DFT results

Pt₂YMg (P4/mmm) / r2SCAN+SOC / mean atomic volume: 18.5 Å3/atom
Rb2PbCd2Se4 (C2/m) / DFT (PBEsol) / E_f: -0.80 eV atom⁻¹
CMo2 (P-3m1) / DFT (PBEsol) / mean atomic volume: 12.3 Å3/atom
zinc-blende InSb / HSE12s / calculated band gap Eg: 0.31 eV; vs experimental value: band gap = 0.18 eV (zincblende, 298 K)
Hf₄P (Pm-3m) / MACE-MPA-0 (machine-learned potential) / E_f: -0.23 eV atom⁻¹
Al2MoVN4 (P3m1) / DFT (PBEsol) (remark: without LO-TO splitting) / maximum zone-center phonon frequency (no LO-TO splitting): 736 cm^-1
ZrSn₂Se₆ (R-3), -3.6% equibiaxial strain in (0001) / optB88-vdW (remark: without LO-TO splitting) / maximum zone-center phonon frequency (no LO-TO splitting): 242 cm^-1
ScLaGe₂O₇ (C2) / DFT (r2SCAN) / effective mass of electrons: 0.50 m0
Ga2O3 (Pbcn), +1% biaxial strain in the (010) plane, other dimensions held / DFT (PBEsol) / E_strained − E_unstrained: 2.909 meV/atom / average in-plane normal stress (+ tensile, − compressive): 4.808 GPa
LaAsO₄ (I4₁/amd), using the InAsO₄ cell parameters / DFT (r2SCAN) / calculated minimum direct energy gap: 6.059 eV
La₂MgGeO₆ (C2/m) / rVV10 / effective mass of electrons: 0.74 m0
NbIrRhPt (Pmmm) / MACE-MPA-0 (machine-learned potential) (remark: without LO-TO splitting) / maximum zone-center phonon frequency (no LO-TO splitting): 203 cm^-1
MnNi2Ga (Fm-3m) / hybrid DFT (HSE06) (remark: doubtful) / min. optical phonon freq. at Γ (imag. as negative): 194.9 cm^-1
BeMgZn2Te4 (P-42m) / DFT (r2SCAN) / E_f: -0.63 eV atom⁻¹
Zr2HfC3 (Immm) / DFT (PBEsol) / EPC constant λ: 0.172 / conduction-electron mean free path at 300 K: 21.94 nm
Sn₂GeSi (Fmm2), -1% equibiaxial strain in (100) / DFT-LDA / density of states within about 0.2 eV of the Fermi energy: 0.121 states/eV per atom
Ru2Rh4In5Ga (I4mm), +3% uniaxial strain along [110], other dimensions held / DFT (PBEsol) / density of states within about 0.4 eV of the Fermi energy: 0.458 states/eV per atom / E_strained − E_unstrained: 10.50 meV/atom / axial stress under uniaxial loading (tensile positive): 6.843 GPa
AuZr₃ (P4/mmm), using the Nb₃Au cell parameters / optB88-vdW / density of states within about 0.2 eV of the Fermi energy: 1.150 states/eV per atom / Fermi velocity averaged over the Fermi surface: 3.350 10⁵ m/s
Ni₆CuNb (Cmmm), pressurized to 2 GPa / DFT (PBEsol) (remark: without LO-TO splitting) / maximum zone-center phonon frequency (no LO-TO splitting): 285 cm^-1
GaB₄P₄Sb (Imm2) / PET-OMAD-S (machine-learned potential) / E_f: -0.13 eV atom⁻¹
TiHf₃CN₃ (P4/mmm) / MACE-MPA-0 (machine-learned potential) / E_f: -1.61 eV atom⁻¹
Pb₃STe₂ (I4/mmm) / DFT (PBEsol) (remark: doubtful: the gap is so narrow that the bands may be crossed or inverted) / calculated band gap Eg: 0.14 eV
AlMgZr₈ (P4/m) / hybrid DFT (HSE06) / bulk modulus: 87 GPa
SnNi₂Nb (Fm-3m) / DFT (r2SCAN) / E_f: -0.20 eV atom⁻¹
η-Sn₄Au (Ccce) / MACE-MPA-0 (machine-learned potential) / min. optical phonon freq. at Γ (imag. as negative): 15.50 cm^-1
Y₄S₂TeSeH₄ (C2/m) / DFT (r2SCAN) / E_f: -1.62 eV atom⁻¹
BiAuOTe (Cmme), pressurized to 1.5 GPa / PBEsol+D3(BJ) / mean atomic volume: 20.1 Å3/atom
B2 RuSc (Pm-3m) / DFT (PBEsol) / bulk modulus: 156 GPa
La₃SrBa₂N₃O₃ (Cm) / hybrid DFT (HSE06) (remark: doubtful: it includes the strain energy of another functional's geometry) / enthalpy of mixing ΔH_mix from the R3m end members BaLaNO and SrLaNO: 3.750 meV/atom
Be2CuScTe4 (I-42m) / hybrid DFT (HSE06) (remark: doubtful: it includes the strain energy of another functional's geometry) / E_f: -0.61 eV atom⁻¹
Al₂PtRu₃Ti₂ (I-4m2) / vdW-DF3-opt1 / density of states within about 0.2 eV of the Fermi energy: 0.085 states/eV per atom
Sn₂Ir₂Cd (P-3m1), +2% equibiaxial strain in (0001) / HISS (remark: without LO-TO splitting) / maximum zone-center phonon frequency (no LO-TO splitting): 214 cm^-1